First-principles data

crystal; symmetry; system; functional; remark; result
shorted metal-ferroelectric-metal structure of Pca2_1 Hf0.5Zr0.5O2(001) with Ti-terminated TiN(111) as top and bottom electrodes; -; 8 cation planes thick, ordered alloy, rock-salt TiN strained to fit the film, abrupt single-domain model, polarization counted from cubic fluorite, with 1/2 O removed and 1/2 F added for each outermost cation at its top interface, polarized away from the top interface; PBEsol with a finer k-mesh on r2SCAN+rVV10 geometries; "the same calculation in HSE06 missed its lab check; the film became distorted at an interface"; "conduction-band offset from the electrode Fermi level (P away from the interface) 0.78 eV; electron barrier height for polarization directed toward the interface 0.33 eV; Φ_p (P pointing away from the interface) 3.23 eV; hole Schottky barrier height with polarization pointing toward the interface 3.68 eV"
(0001)-oriented β-Si3N4 with 6.0 NH2 and 6.0 NH surface species per nm²; -; "band of the antisymmetric Mo-F stretch of F bonded to Mo (mixed with the motion of the slab's own bonds; 2 modes per cell) at the reacting site after the step N-H* + MoF6 → N-MoF5* + HF, cell area 1.5 nm²"; PBEsol; "not checked against measurements; other bonds also changed, which the equation doesn't show; the product may have lower forms; less sure, as it couples to atoms that were held"; per-cell infrared absorption intensity for light polarized normal to the surface 5.8 km/mol
O(2×1)/W(110) with threefold-hollow adsorption at θ_O = 0.5; -; "surface W atom (bonded to 2 O and 10 W, and to O of the adsorbate; 1.1 Å below the adsorbate-free surface's top heavy atom) beside reacted HCOOH (split into CH2O (on W) and O (on W)), θ = 0.88 nm⁻²"; r2SCAN+rVV10; other products may be lower; "d_min(W–O) 2.04 angstrom; length of the longest tungsten–oxygen bond 2.07 angstrom; min. W-W bond distance 2.66 angstrom; d_max(W–W) 3.19 angstrom; W(surface)-O(adsorbate) bond distance 2.08 angstrom"
rutile MgF2; P42/mnm; Er on Mg's site; HSE06; -; "shortest Er–F bond length, q = +1 2.13 angstrom; erbium displacement from the lattice site in the +1 charge state 0.01 angstrom; shortest Er–F bond length, q = 0 2.15 angstrom; erbium displacement from the lattice site in the 0 charge state 0.01 angstrom; shortest Er–F bond length, q = -1 2.14 angstrom; erbium displacement from the lattice site in the -1 charge state 0.40 angstrom"
Bi3SbTe6; R-3m; B on Te's site, an ordered alloy, on the 3a site with 6 Bi neighbours at a mean 3.26 Å; r2SCAN+rVV10 with HSE06 band edges; "an unsure finite-size correction; this method missed its lab check on levels"; E_ZPL (electron capture, initial charge +5) 0.36 eV
reaction AlH3(N(CH3)3)* → AlH2(N(CH3)3)* + H* on Al/Ni-terminated NiAl(110) precovered with 2.1 PF3 per nm²; -; surface cell area 0.94 nm²; r2SCAN+rVV10//rev-vdW-DF2; the same calculation in rev-vdW-DF2 missed its lab check on clean surfaces' barriers; "activation energy from the adsorbed reactant 0.01 eV; transition-state energy referenced to the vapour-phase reactant -2.48 eV; ΔΔE_TS (covered − clean, each vs. gas phase) -0.22 eV"
[Ag(C2O4)(OH)]²⁻ anion in water; -; "linear, singlet, ligand bound by 1 carboxyl O; ligand, in any protonation state: oxalate"; B3LYP-D4/C-PCM with no outer waters; -; "O–H bond length for the most positively charged H 0.969 angstrom; E_ZPE 95.1 kJ mol⁻¹; co-ordination number of the silver centre 2"
an extra H atom in amorphous TaC; -; in one cell, at the most stable site, with nearby atoms Ta 1.97, Ta 2.02, Ta 2.03 Å away; r²SCAN; a learned potential made the glass; "H Bader charge -0.60 e; partial atomic volume Ω_H (rough estimate) 1.3 Å³; greatest distance moved by a host atom (one of the tantalum atoms) 0.05 angstrom"